Crystal & System & Functional & Remark & Result \\
\hline
HF adsorbed at 4.1 nm⁻² on hydroxylated bixbyite Y$_2$O$_3$(111) bearing 3.1 bridge-bonded OH per nm² & 1.94 nm² cell & r2SCAN+rVV10 & - & mean QTAIM charge of added fluorine bonded to 4 neighbouring Y, with at least one such neighbour more than 0.6 Å above it -0.84 e; mean F–Y bond distance for added F coordinated to 4 Y and lying more than 0.6 Å below at least one of them 2.355 Å \\
initially bare bixbyite In2O3(111), after adsorbing 10.1 HBr per nm² & 1.78 nm² cell & r2SCAN+rVV10 & a rebuilt layer, which a real surface needn't reach & mean atoms-in-molecules (AIM) charge by Bader partitioning for added Br with In coordination number 1 -0.54 e; average Br–In distance for added Br with 1 bonded In neighbours 2.552 Å \\
initially clean α-Al$_2$O$_3$(0001) surface after adsorption of 7.3 HBr molecules per nm² & 1.37 nm² cell & r2SCAN+rVV10 & a rebuilt layer, which a real surface needn't reach & mean atoms-in-molecules (AIM) charge by Bader partitioning for added H with O coordination number 1 0.61 e; average H–O distance for added H with 1 bonded O neighbours 0.975 Å \\
reorganized amorphous InGaZnO$_4$ surface with OH termination after HCl adsorption to a coverage of 5.2 nm⁻² & 1.16 nm² cell & r2SCAN+rVV10 & a rebuilt layer, which a real surface needn't reach; one patch of a glass that a learned potential made & mean atoms-in-molecules (AIM) charge by Bader partitioning for added H with O coordination number 1 0.62 e; average H–O distance for added H with 1 bonded O neighbours 0.981 Å \\
rearranged fluorinated wurtzite ZnO(10$\bar{1}$0) with surface F, after HF adsorption to a coverage of 6.0 nm⁻² & 1.34 nm² cell & r2SCAN+rVV10 & a rebuilt layer, which a real surface needn't reach & mean QTAIM charge of added fluorine bonded to 3 neighbouring Zn, with at least one such neighbour more than 0.6 Å above it -0.79 e; mean F–Zn bond distance for added F coordinated to 3 Zn and lying more than 0.6 Å below at least one of them 2.110 Å \\
Si$_{0.5}$Ge$_{0.5}$(100)-(2×1) with one Cl on each dimer atom, after exchanging 0.8 Cl per nm² for F & 1.23 nm² cell & r2SCAN+rVV10 & one random arrangement of the alloy & mean atoms-in-molecules (AIM) charge by Bader partitioning for added F with Si coordination number 1 -0.87 e; average F–Si distance for added F with 1 bonded Si neighbours 1.595 Å \\
a rearranged form of fluorinated β-Ga2O3(010), with terminal F and bridging F, after adsorbing 0.7 HF per nm² & 1.37 nm² cell & r2SCAN+rVV10 & a rebuilt layer, which a real surface needn't reach & mean atoms-in-molecules (AIM) charge by Bader partitioning for added F with Ga coordination number 1 -0.73 e; average F–Ga distance for added F with 1 bonded Ga neighbours 1.777 Å \\
tungsten (110) surface, bare before adsorption, with 28.3 × 10¹⁴ O atoms/cm² adsorbed & 0.85 nm² cell & r2SCAN+rVV10 & a rebuilt layer, which a real surface needn't reach & mean atoms-in-molecules (AIM) charge by Bader partitioning for added O with W coordination number 2 -1.07 e; average O–W distance for added O with 2 bonded W neighbours 1.905 Å \\
copper (110) surface, bare before adsorption, with 1.4 × 10¹⁴ H atoms/cm² adsorbed & 0.72 nm² cell & r2SCAN+rVV10 & - & mean atoms-in-molecules (AIM) charge by Bader partitioning for added H with Cu coordination number 3 -0.30 e; average H–Cu distance for added H with 3 bonded Cu neighbours 1.735 Å \\
(0001) surface of β-Si$_3$N$_4$ bearing 6.0 NH$_2$ and 6.0 NH per nm², after 2.0 NH$_2$ per nm² were replaced by F & 1.50 nm² cell & r2SCAN+rVV10 & - & mean atoms-in-molecules (AIM) charge by Bader partitioning for added F with Si coordination number 1 -0.89 e; average F–Si distance for added F with 1 bonded Si neighbours 1.607 Å \\
HCl-exposed hydroxylated m-HfO$_2$(001) (starting surface 7.6 bridging OH/nm², HCl uptake 7.6 per nm²) & 1.05 nm² cell & r2SCAN+rVV10 & - & mean atoms-in-molecules (AIM) charge by Bader partitioning for added H with O coordination number 1 0.63 e; average H–O distance for added H with 1 bonded O neighbours 0.969 Å \\
fluorinated rutile SnO2(110), with 4.7 terminal F and 4.7 bridging F per nm², after adsorbing 3.1 HF per nm² & 1.29 nm² cell & r2SCAN+rVV10 & a rebuilt layer, which a real surface needn't reach; sensitive to the slab's thickness & mean atoms-in-molecules (AIM) charge by Bader partitioning for added H with O coordination number 1 0.65 e; average H–O distance for added H with 1 bonded O neighbours 0.987 Å \\
AlN(10-10), with one OH on each top Al and one H on each top N, after adsorbing 6.5 HF per nm² & 0.93 nm² cell & r2SCAN+rVV10 & a rebuilt layer, which a real surface needn't reach; the starting surface has a lower form & mean atoms-in-molecules (AIM) charge by Bader partitioning for added F with Al coordination number 1 -0.89 e; average F–Al distance for added F with 1 bonded Al neighbours 1.719 Å \\
RuAl(110) slab, initially bare, with O surface coverage of 23.9 atoms per square nanometre & 1.00 nm² cell & r2SCAN+rVV10 & a rebuilt layer, which a real surface needn't reach; r2SCAN+rVV10's magnetism here may be an artefact & mean atoms-in-molecules (AIM) charge by Bader partitioning for added O with Al coordination number 3 -1.70 e; average O–Al distance for added O with 3 bonded Al neighbours 1.855 Å \\
initially bare rutile TiO2(110), after adsorbing 5.2 HF per nm² & 1.15 nm² cell & r2SCAN+rVV10 & a rebuilt layer, which a real surface needn't reach; sensitive to the slab's thickness & mean atoms-in-molecules (AIM) charge by Bader partitioning for added H with O coordination number 1 0.63 e; average H–O distance for added H with 1 bonded O neighbours 0.974 Å \\
initially bare diamond(100), with symmetric dimers (2×1), after adsorbing 23.7 H per nm² & 1.01 nm² cell & r2SCAN+rVV10 & a rebuilt layer, which a real surface needn't reach; r2SCAN+rVV10's magnetism here may be an artefact & mean atoms-in-molecules (AIM) charge by Bader partitioning for added H with C coordination number 1 -0.03 e; average H–C distance for added H with 1 bonded C neighbours 1.086 Å \\
initially bare TiN(100), after replacing 2.8 N per nm² by 3 F each & 0.71 nm² cell & r2SCAN+rVV10 & a rebuilt layer, which a real surface needn't reach & mean atoms-in-molecules (AIM) charge by Bader partitioning for added F with Ti coordination number 2 -0.75 e; average F–Ti distance for added F with 2 bonded Ti neighbours 2.014 Å \\
aluminum (111) surface, bare before adsorption, with 7.3 × 10¹⁴ F atoms/cm² adsorbed & 0.83 nm² cell & r2SCAN+rVV10 & a rebuilt layer, which a real surface needn't reach & mean QTAIM charge of added fluorine bonded to 2 neighbouring Al, with at least one such neighbour more than 0.6 Å above it -0.96 e; mean F–Al bond distance for added F coordinated to 2 Al and lying more than 0.6 Å below at least one of them 1.863 Å \\
(010)-oriented α-phase MoO$_3$ (initially adsorbate-free) with 2 F substituted per O removed, at 5.4 O removed per nm² & 1.29 nm² cell & r2SCAN+rVV10 & a rebuilt layer, which a real surface needn't reach; the slab may be too thin & mean atoms-in-molecules (AIM) charge by Bader partitioning for added F with Mo coordination number 1 -0.62 e; average F–Mo distance for added F with 1 bonded Mo neighbours 1.882 Å \\
initially bare MgO(100), after adsorbing 5.7 HBr per nm² & 1.41 nm² cell & r2SCAN+rVV10 & a rebuilt layer, which a real surface needn't reach & mean atoms-in-molecules (AIM) charge by Bader partitioning for added H with O coordination number 1 0.58 e; average H–O distance for added H with 1 bonded O neighbours 0.991 Å \\
InP(110) slab, initially bare, with Cl surface coverage of 2.7 atoms per square nanometre & 1.47 nm² cell & r2SCAN+rVV10 & a rebuilt layer, which a real surface needn't reach & mean atoms-in-molecules (AIM) charge by Bader partitioning for added Cl with In coordination number 1 -0.63 e; average Cl–In distance for added Cl with 1 bonded In neighbours 2.369 Å \\
initially bare m-ZrO$_2$($\bar{1}$11) at an oxygen replacement density of 3.0 nm⁻², with 2 Br taking the place of each O & 1.33 nm² cell & r2SCAN+rVV10 & - & mean atoms-in-molecules (AIM) charge by Bader partitioning for added Br with Zr coordination number 2 -0.63 e; average Br–Zr distance for added Br with 2 bonded Zr neighbours 2.803 Å \\
iridium (111) surface, bare before adsorption, with 7.9 × 10¹⁴ Cl atoms/cm² adsorbed & 0.76 nm² cell & r2SCAN+rVV10 & - & ⟨Q$_{Bader}$⟩ for added Cl bound to 3 Ir at an fcc site -0.28 e; mean bond length d_Cl–Ir of an fcc-site Cl adatom bonded to 3 Ir 2.445 Å \\
initially clean Si(100)-p(2×2) with buckled dimers after adsorption of 8.5 F atoms per nm² & 1.18 nm² cell & r2SCAN+rVV10 & a rebuilt layer, which a real surface needn't reach & mean atoms-in-molecules (AIM) charge by Bader partitioning for added F with Si coordination number 1 -0.87 e; average F–Si distance for added F with 1 bonded Si neighbours 1.596 Å \\